Relaxed structures from a DFT study of the (40-43) twin boundary in WC-type TaN

They can include metastable forms and reference structures, such as a clean host or a free molecule. Learned potentials proposed many of the starting structures, and made any amorphous part.

One form of the boundary (46 N and 46 Ta atoms), relaxed in r2SCAN:
92
Lattice="2.9365 0 0 1.4683 13.8331 0 0 0 25.3551" pbc="T T T"
Ta 2.937 3.207 0.314
N 1.468 1.523 0.412
Ta 1.468 6.978 0.77
N 2.937 5.328 0.897
Ta 2.937 10.762 1.306
N 1.468 9.097 1.383
Ta 2.937 0.794 1.908
N 2.937 12.941 1.933
Ta 1.468 4.618 2.441
N 2.937 2.931 2.58
Ta 2.937 8.377 2.897
N 1.468 6.739 3.002
Ta 1.468 12.172 3.387
N 2.937 10.472 3.512
N 2.937 0.486 4.065
Ta 1.468 2.212 4.09
Ta 2.937 6.047 4.539
N 1.468 4.51 4.583
Ta 1.468 9.673 5.017
N 2.937 8.169 5.088
N 1.468 11.912 5.391
Ta 2.937 13.456 5.589
N 1.468 1.631 6.041
Ta 1.468 4.639 6.66
Ta 2.937 2.147 7.298
Ta 2.937 7.37 7.301
Ta 1.468 11.134 7.269
N 2.937 12.678 7.538
N 1.468 9.042 7.685
N 2.937 5.367 8.082
N 1.468 1.352 8.85
Ta 1.468 13.479 8.798
Ta 2.937 9.629 9.237
N 1.468 11.307 9.45
Ta 1.468 5.845 9.575
N 2.937 7.504 9.773
Ta 2.937 2.108 10.335
N 1.468 3.751 10.448
Ta 2.937 12.044 10.899
N 1.468 13.755 10.961
Ta 1.468 8.224 11.318
N 2.937 9.897 11.478
Ta 2.937 4.476 11.845
N 1.468 6.124 11.911
Ta 1.468 0.643 12.437
N 2.937 2.326 12.506
Ta 1.468 10.626 12.991
N 2.937 12.31 13.09
Ta 2.937 6.855 13.447
N 1.468 8.505 13.574
Ta 1.468 3.071 13.984
N 2.937 4.737 14.06
N 1.468 0.892 14.61
Ta 1.468 13.039 14.585
Ta 2.937 9.215 15.118
N 1.468 10.902 15.258
Ta 1.468 5.456 15.575
N 2.937 7.094 15.68
Ta 2.937 1.661 16.065
N 1.468 3.361 16.19
N 1.468 13.347 16.743
Ta 2.937 11.621 16.768
Ta 1.468 7.786 17.216
N 2.937 9.323 17.26
Ta 2.937 4.16 17.694
N 1.468 5.664 17.765
N 2.937 1.921 18.068
Ta 1.468 0.378 18.266
N 2.937 12.202 18.719
Ta 2.937 9.194 19.338
Ta 2.937 2.699 19.947
Ta 1.468 6.463 19.979
Ta 1.468 11.686 19.976
N 1.468 1.155 20.216
N 2.937 4.791 20.363
N 1.468 8.466 20.76
Ta 2.937 0.354 21.476
N 2.937 12.481 21.527
Ta 1.468 4.204 21.915
N 2.937 2.526 22.127
Ta 2.937 7.988 22.252
N 1.468 6.329 22.45
Ta 1.468 11.725 23.013
N 2.937 10.082 23.126
N 2.937 0.078 23.639
Ta 1.468 1.789 23.577
Ta 2.937 5.609 23.996
N 1.468 3.936 24.155
Ta 1.468 9.357 24.522
N 2.937 7.709 24.588
Ta 2.937 13.19 25.114
N 1.468 11.507 25.183

One form of the boundary (46 N and 46 Ta atoms), relaxed in r2SCAN:
92
Lattice="2.9365 0 0 1.4683 13.8331 0 0 0 25.4774" pbc="T T T"
N 1.468 11.371 0.025
N 1.468 1.371 0.623
Ta 2.937 3.057 0.56
Ta 1.468 6.841 1.077
N 2.937 5.181 1.183
Ta 2.937 10.623 1.541
N 1.468 8.967 1.667
Ta 2.937 0.641 2.1
N 2.937 12.795 2.138
Ta 1.468 4.451 2.714
N 2.937 2.77 2.777
Ta 2.937 8.248 3.201
N 1.468 6.6 3.302
Ta 1.468 12.053 3.608
N 2.937 10.368 3.771
N 2.937 0.355 4.275
Ta 1.468 2.018 4.277
Ta 2.937 5.837 4.808
N 1.468 4.285 4.89
Ta 1.468 9.638 5.305
N 2.937 8.088 5.374
N 1.468 11.869 5.634
Ta 2.937 13.418 5.744
Ta 1.468 4.872 7.128
Ta 1.468 2.044 7.291
N 2.937 3.396 7.296
Ta 2.937 7.551 7.428
Ta 1.468 11.203 7.55
N 2.937 12.759 7.765
N 1.468 9.121 7.991
N 2.937 5.713 8.465
Ta 1.468 13.609 9.048
N 1.468 1.371 9.231
Ta 2.937 9.731 9.563
N 1.468 11.418 9.728
Ta 1.468 6.041 9.994
N 2.937 7.668 10.251
Ta 2.937 2.254 10.588
N 1.468 3.899 10.716
N 2.937 0.049 11.235
Ta 2.937 12.176 11.176
Ta 1.468 8.381 11.7
N 2.937 10.046 11.798
Ta 2.937 4.62 12.17
N 1.468 6.263 12.28
Ta 1.468 0.79 12.698
N 2.937 2.462 12.763
Ta 1.468 10.776 13.298
N 2.937 12.462 13.362
Ta 2.937 6.993 13.815
N 1.468 8.653 13.922
Ta 1.468 3.21 14.28
N 2.937 4.866 14.405
Ta 1.468 13.192 14.838
N 1.468 1.039 14.877
Ta 2.937 9.382 15.453
N 1.468 11.063 15.516
Ta 1.468 5.585 15.94
N 2.937 7.234 16.041
Ta 2.937 1.78 16.347
N 1.468 3.465 16.51
Ta 2.937 11.815 17.016
N 1.468 13.478 17.014
Ta 1.468 7.996 17.547
N 2.937 9.548 17.629
Ta 2.937 4.195 18.044
N 1.468 5.745 18.113
N 2.937 1.964 18.373
Ta 1.468 0.415 18.483
Ta 2.937 8.962 19.867
N 1.468 10.437 20.034
Ta 2.937 11.789 20.03
Ta 1.468 6.282 20.167
Ta 2.937 2.63 20.288
N 1.468 1.074 20.503
N 2.937 4.712 20.729
N 1.468 8.12 21.204
Ta 2.937 0.224 21.787
N 2.937 12.462 21.969
Ta 1.468 4.103 22.301
N 2.937 2.416 22.466
Ta 2.937 7.792 22.732
N 1.468 6.165 22.989
Ta 1.468 11.579 23.327
N 2.937 9.934 23.455
Ta 1.468 1.657 23.915
N 1.468 13.784 23.974
Ta 2.937 5.453 24.439
N 1.468 3.787 24.537
Ta 1.468 9.213 24.908
N 2.937 7.57 25.019
Ta 2.937 13.044 25.437

One form of the boundary (46 N and 46 Ta atoms), relaxed in r2SCAN:
92
Lattice="2.9365 0 0 1.4683 13.8331 0 0 0 25.5457" pbc="T T T"
N 2.202 8.573 0.136
Ta 0.734 0.19 0.4
N 3.671 12.359 0.535
Ta 2.202 3.986 1.036
N 0.734 2.319 1.067
N 2.202 6.18 1.713
Ta 3.671 7.863 1.672
Ta 2.202 11.672 2.071
N 3.671 10.011 2.231
Ta 2.202 1.535 2.54
N 2.202 13.812 2.497
N 2.202 3.661 3.233
Ta 0.734 5.395 3.163
Ta 2.202 9.348 3.854
N 3.671 7.609 3.965
N 2.202 11.467 4.179
Ta 2.202 13.51 4.573
Ta 0.734 2.849 4.708
N 2.202 1.273 4.769
N 0.734 5.076 5.163
Ta 2.202 6.649 5.369
Ta 3.671 11.225 5.678
N 2.202 9.647 5.998
Ta 0.734 4.169 7.022
Ta 2.202 0.275 7.223
N 2.202 5.739 7.301
N 0.734 2.006 7.504
N 3.671 11.792 7.91
Ta 2.202 10.04 7.955
Ta 0.734 6.518 8.562
N 2.202 8.126 8.777
Ta 2.202 2.627 8.999
N 0.734 4.315 9.208
Ta 2.202 12.596 9.397
N 2.202 0.439 9.491
Ta 3.671 8.824 10.183
N 2.202 10.505 10.193
Ta 2.202 5.024 10.678
N 0.734 6.689 10.797
Ta 0.734 1.195 11.062
N 2.202 2.867 11.231
Ta 3.671 11.244 11.641
N 2.202 12.901 11.667
Ta 2.202 7.399 12.301
N 3.671 9.093 12.351
Ta 0.734 3.592 12.763
N 2.202 5.26 12.909
Ta 3.671 13.643 13.172
N 0.734 1.474 13.308
Ta 2.202 9.847 13.809
N 3.671 11.514 13.84
Ta 0.734 5.97 14.445
N 2.202 7.653 14.486
Ta 2.202 2.161 14.844
N 0.734 3.822 15.004
N 2.202 0.021 15.27
Ta 2.202 12.298 15.312
Ta 3.671 8.438 15.935
N 2.202 10.172 16.005
Ta 2.202 4.485 16.626
N 0.734 6.225 16.738
N 2.202 2.366 16.952
Ta 2.202 0.323 17.346
Ta 3.671 10.984 17.481
N 2.202 12.56 17.542
N 3.671 8.757 17.936
Ta 2.202 7.185 18.142
Ta 0.734 2.608 18.45
N 2.202 4.186 18.771
Ta 3.671 9.664 19.795
Ta 2.202 13.558 19.996
N 2.202 8.094 20.074
N 3.671 11.827 20.277
N 0.734 2.041 20.683
Ta 2.202 3.793 20.728
Ta 3.671 7.315 21.335
N 2.202 5.707 21.55
Ta 2.202 11.206 21.771
N 3.671 9.518 21.981
Ta 2.202 1.237 22.17
N 2.202 13.394 22.264
N 2.202 3.328 22.966
Ta 0.734 5.009 22.956
Ta 2.202 8.809 23.451
N 3.671 7.144 23.57
Ta 3.671 12.638 23.835
N 2.202 10.966 24.004
N 2.202 0.932 24.44
Ta 0.734 2.589 24.414
N 0.734 4.74 25.124
Ta 2.202 6.434 25.074
Ta 3.671 10.241 25.536

One form of the boundary (94 N and 94 Ta atoms), relaxed in r2SCAN:
188
Lattice="5.873 0 0 1.4683 13.8331 0 0 0 26.4864" pbc="T T T"
N 3.664 8.366 0.032
N 6.601 8.367 0.032
Ta 3.664 13.828 0.496
Ta 6.6 13.83 0.499
N 2.194 12.147 0.606
N 5.132 12.145 0.61
Ta 0.729 3.83 0.987
Ta 3.665 3.831 0.986
N 2.194 2.154 1.083
N 5.135 2.154 1.084
N 0.729 5.966 1.612
N 3.666 5.967 1.612
Ta 2.197 7.634 1.553
Ta 5.134 7.632 1.55
Ta 3.664 11.426 2.116
Ta 6.595 11.432 2.117
N 2.196 9.76 2.199
N 5.134 9.762 2.2
Ta 0.727 1.427 2.589
Ta 3.662 1.431 2.573
N 3.655 13.568 2.722
N 6.599 13.587 2.709
Ta 2.197 5.226 3.106
Ta 5.137 5.227 3.107
N 0.729 3.566 3.181
N 3.671 3.568 3.178
Ta 3.671 9.004 3.71
Ta 6.596 8.999 3.711
N 5.134 7.347 3.765
N 2.196 7.35 3.769
Ta 2.183 12.858 4.248
N 3.647 11.174 4.304
Ta 5.124 12.945 4.269
N 6.602 11.209 4.358
N 0.714 1.295 4.682
N 3.675 1.295 4.666
Ta 2.21 2.825 4.668
Ta 5.131 2.84 4.68
N 2.2 4.948 5.229
N 5.14 4.956 5.229
Ta 0.731 6.527 5.259
Ta 3.668 6.523 5.262
Ta 2.184 10.357 5.811
N 6.575 8.67 5.948
Ta 5.141 10.427 5.86
N 3.677 8.689 5.959
N 4.98 12.951 6.237
Ta 3.624 1.219 6.728
Ta 0.777 1.54 6.759
Ta 3.201 12.749 7.052
Ta 2.219 4.485 7.315
Ta 5.131 4.475 7.316
N 0.731 6.204 7.376
N 3.673 6.195 7.371
Ta 2.2 7.833 7.482
Ta 5.138 7.828 7.477
N 5.121 2.29 8.008
N 2.231 2.383 8.012
Ta 6.609 10.549 8.442
Ta 3.706 10.471 8.533
N 2.232 12.115 8.747
N 5.087 12.098 8.775
N 3.675 8.43 8.942
N 6.611 8.501 8.91
Ta 0.742 2.822 9.469
Ta 3.68 2.83 9.451
N 5.149 4.443 9.608
N 2.207 4.458 9.619
Ta 6.605 12.912 10.028
Ta 3.699 12.901 10.076
N 0.743 0.725 10.222
N 3.682 0.722 10.216
Ta 2.199 8.944 10.488
Ta 5.154 8.946 10.49
N 3.673 10.672 10.681
N 6.616 10.705 10.657
Ta 0.741 5.241 11.017
Ta 3.677 5.242 11.016
N 2.207 6.856 11.235
N 5.147 6.853 11.232
Ta 2.21 1.432 11.636
Ta 5.148 1.427 11.636
N 0.741 3.116 11.698
N 3.679 3.121 11.695
Ta 2.201 11.408 12.128
Ta 5.148 11.407 12.13
N 6.614 13.098 12.232
N 3.678 13.103 12.251
Ta 3.677 7.592 12.656
Ta 6.613 7.591 12.656
N 2.206 9.264 12.726
N 5.147 9.264 12.727
Ta 2.211 3.822 13.199
Ta 5.145 3.823 13.199
N 0.741 5.466 13.276
N 3.678 5.467 13.275
Ta 0.741 0.003 13.742
Ta 3.678 0.005 13.739
N 5.147 1.686 13.849
N 2.209 1.688 13.853
Ta 3.677 10.002 14.23
Ta 6.613 10.004 14.23
N 2.206 11.679 14.327
N 5.147 11.679 14.326
Ta 2.208 6.201 14.794
Ta 5.145 6.199 14.796
N 3.676 7.866 14.855
N 6.613 7.867 14.855
Ta 0.746 2.401 15.36
Ta 3.678 2.407 15.36
N 2.207 4.071 15.443
N 5.146 4.073 15.443
Ta 3.68 12.402 15.816
Ta 6.614 12.406 15.833
N 0.742 0.246 15.952
N 3.687 0.265 15.965
Ta 5.144 8.607 16.349
Ta 2.204 8.606 16.351
N 3.671 10.265 16.422
N 6.612 10.267 16.424
Ta 0.746 4.834 16.954
Ta 3.671 4.829 16.953
N 2.208 6.486 17.008
N 5.145 6.483 17.012
Ta 2.217 0.888 17.513
Ta 5.158 0.975 17.491
N 3.694 2.659 17.547
N 0.739 2.624 17.601
Ta 2.211 10.993 17.923
Ta 5.132 11.008 17.911
N 3.666 12.538 17.909
N 6.627 12.538 17.925
Ta 3.673 7.31 18.505
Ta 6.61 7.306 18.502
N 2.201 8.878 18.472
N 5.141 8.885 18.472
Ta 2.2 3.406 19.103
Ta 5.158 3.476 19.054
N 3.665 5.144 19.202
N 0.766 5.163 19.192
N 2.361 0.882 19.48
Ta 6.564 12.293 20.003
Ta 3.717 12.614 19.972
Ta 4.14 1.084 20.295
N 3.668 7.638 20.614
N 6.611 7.629 20.619
Ta 5.122 9.348 20.558
Ta 2.211 9.358 20.559
Ta 2.203 6.005 20.72
Ta 5.141 6 20.726
N 5.11 11.45 21.256
N 2.22 11.543 21.252
Ta 0.732 3.284 21.685
Ta 3.635 3.362 21.776
N 2.255 1.735 22.019
N 5.109 1.718 21.99
N 0.73 5.332 22.153
N 3.666 5.403 22.185
Ta 3.661 11.003 22.694
Ta 6.599 11.011 22.712
N 2.192 9.39 22.851
N 5.134 9.375 22.862
Ta 0.737 0.921 23.271
Ta 3.642 0.932 23.319
N 3.659 13.111 23.459
N 6.598 13.108 23.466
Ta 2.188 4.887 23.733
Ta 5.142 4.889 23.731
N 0.725 3.129 23.9
N 3.668 3.161 23.924
Ta 3.664 8.591 24.259
Ta 6.6 8.592 24.26
N 2.195 6.98 24.475
N 5.134 6.977 24.478
N 3.662 10.712 24.938
N 6.6 10.717 24.942
Ta 2.193 12.406 24.879
Ta 5.131 12.402 24.88
Ta 2.193 2.426 25.373
Ta 5.14 2.425 25.372
N 0.728 0.735 25.475
N 3.664 0.73 25.494
Ta 0.728 6.242 25.899
Ta 3.664 6.242 25.899
N 2.194 4.569 25.97
N 5.135 4.569 25.969
Ta 2.196 10.01 26.442
Ta 5.13 10.011 26.442

The cleaved cell (46 N and 46 Ta atoms, net moment 1.3 μB), relaxed in r2SCAN with forces of up to 0.20 eV/Å left:
92
Lattice="2.9365 0 0 1.4683 13.8331 0 0 0 38.4774" pbc="T T F"
N 2.937 3.092 7.096
Ta 1.469 1.55 7.311
Ta 1.469 4.568 7.463
Ta 1.469 11.285 7.611
N 2.937 12.975 7.722
Ta 2.937 7.431 8.065
N 1.469 9.151 8.177
N 2.937 5.41 8.711
Ta 1.469 13.629 9.177
N 1.469 1.42 9.344
Ta 2.937 9.802 9.651
N 1.469 11.482 9.741
Ta 1.469 5.942 10.168
N 2.937 7.652 10.238
Ta 2.937 2.232 10.737
N 1.469 3.845 10.923
Ta 2.937 12.197 11.281
N 2.937 0.059 11.372
Ta 1.469 8.376 11.78
N 2.937 10.049 11.881
Ta 2.937 4.588 12.343
N 1.469 6.254 12.404
Ta 1.469 0.78 12.844
N 2.937 2.442 12.93
Ta 1.469 10.773 13.396
N 2.937 12.453 13.478
Ta 2.937 6.992 13.926
N 1.469 8.647 14.016
Ta 1.469 3.195 14.436
N 2.937 4.865 14.547
N 1.469 1.023 15.022
Ta 1.469 13.177 14.969
Ta 2.937 9.375 15.555
N 1.469 11.052 15.618
Ta 1.469 5.586 16.073
N 2.937 7.232 16.155
Ta 2.937 1.768 16.491
N 1.469 3.464 16.653
Ta 2.937 11.792 17.131
N 1.469 13.459 17.15
Ta 1.469 7.994 17.661
N 2.937 9.556 17.723
Ta 2.937 4.206 18.18
N 1.469 5.754 18.253
N 2.937 1.955 18.509
Ta 1.469 0.401 18.619
Ta 2.937 9.018 19.955
N 1.469 10.495 20.106
Ta 2.937 11.839 20.205
Ta 1.469 6.326 20.342
Ta 2.937 2.64 20.415
N 1.469 1.085 20.643
N 2.937 4.721 20.851
N 1.469 8.197 21.305
Ta 2.937 0.265 21.944
N 2.937 12.511 22.135
Ta 1.469 4.119 22.418
N 2.937 2.436 22.6
Ta 2.937 7.839 22.826
N 1.469 6.2 23.057
Ta 1.469 11.635 23.483
N 2.937 9.992 23.58
Ta 1.469 1.692 24.06
N 1.469 13.829 24.133
Ta 2.937 5.488 24.532
N 1.469 3.82 24.655
Ta 1.469 9.26 25.018
N 2.937 7.611 25.104
N 1.469 11.422 25.645
Ta 2.937 13.098 25.603
Ta 2.937 3.084 26.164
N 1.469 1.409 26.263
Ta 1.469 6.879 26.634
N 2.937 5.222 26.749
Ta 2.937 10.672 27.143
N 1.469 9.016 27.23
Ta 2.937 0.687 27.771
N 2.937 12.84 27.789
Ta 1.469 4.5 28.275
N 2.937 2.809 28.405
Ta 2.937 8.289 28.75
N 1.469 6.627 28.859
N 2.937 10.405 29.34
Ta 1.469 12.068 29.254
Ta 1.469 2.107 29.938
N 2.937 0.396 29.976
Ta 2.937 5.848 30.339
N 1.469 4.371 30.399
Ta 1.469 9.614 30.83
N 2.937 8.169 30.899
N 1.469 11.815 31.381
Ta 2.937 13.266 31.356

The cleaved cell (46 N and 46 Ta atoms, net moment 0.5 μB), relaxed in r2SCAN with forces of up to 0.26 eV/Å left:
92
Lattice="2.9365 0 0 1.4683 13.8331 0 0 0 38.4774" pbc="T T F"
N 1.469 12.202 6.617
Ta 2.937 13.357 7.093
N 2.937 3.494 7.898
Ta 1.469 2.069 8.28
Ta 1.469 4.89 8.392
Ta 1.469 11.082 8.569
N 2.937 12.642 8.908
Ta 2.937 7.443 9.084
N 1.469 9.1 9.24
N 2.937 5.434 9.777
Ta 1.469 13.609 10.116
N 1.469 1.443 10.256
Ta 2.937 9.767 10.72
N 1.469 11.429 10.805
Ta 1.469 5.943 11.215
N 2.937 7.639 11.295
Ta 2.937 2.23 11.697
N 1.469 3.84 11.923
N 2.937 0.057 12.323
Ta 2.937 12.188 12.272
Ta 1.469 8.36 12.828
N 2.937 10.036 12.923
Ta 2.937 4.57 13.355
N 1.469 6.239 13.434
Ta 1.469 0.776 13.819
N 2.937 2.426 13.916
Ta 1.469 10.767 14.412
N 2.937 12.449 14.472
Ta 2.937 6.972 14.955
N 1.469 8.634 15.048
Ta 1.469 3.179 15.437
N 2.937 4.846 15.559
N 1.469 1.012 16.011
Ta 1.469 13.173 15.962
Ta 2.937 9.362 16.576
N 1.469 11.043 16.63
Ta 1.469 5.566 17.091
N 2.937 7.214 17.177
Ta 2.937 1.758 17.488
N 1.469 3.449 17.658
Ta 2.937 11.787 18.132
N 1.469 13.451 18.144
Ta 1.469 7.973 18.681
N 2.937 9.537 18.737
Ta 2.937 4.192 19.195
N 1.469 5.736 19.274
N 2.937 1.942 19.507
Ta 1.469 0.39 19.613
Ta 2.937 9.028 20.961
N 1.469 10.503 21.106
Ta 2.937 11.846 21.215
Ta 2.937 2.613 21.417
Ta 1.469 6.329 21.381
N 1.469 1.053 21.644
N 2.937 4.7 21.848
N 1.469 8.213 22.316
Ta 2.937 0.24 22.956
N 2.937 12.487 23.158
Ta 1.469 4.098 23.41
N 2.937 2.412 23.597
Ta 2.937 7.844 23.831
N 1.469 6.193 24.034
Ta 1.469 11.628 24.518
N 2.937 9.991 24.62
Ta 1.469 1.667 25.058
N 1.469 13.804 25.148
Ta 2.937 5.479 25.514
N 1.469 3.808 25.634
N 2.937 7.61 26.106
Ta 1.469 9.263 26.052
Ta 2.937 13.074 26.63
N 1.469 11.409 26.702
Ta 2.937 3.068 27.137
N 1.469 1.396 27.245
Ta 1.469 6.863 27.618
N 2.937 5.206 27.723
Ta 2.937 10.691 28.234
N 1.469 9.019 28.254
Ta 2.937 0.672 28.756
N 2.937 12.815 28.875
Ta 1.469 4.478 29.242
N 2.937 2.806 29.352
Ta 2.937 8.253 29.726
N 1.469 6.593 29.818
Ta 1.469 12.11 30.406
N 2.937 10.41 30.451
Ta 1.469 2.022 30.824
N 2.937 0.54 30.874
Ta 2.937 5.809 31.313
N 1.469 4.369 31.39
Ta 1.469 9.449 31.827
N 2.937 8.001 31.86
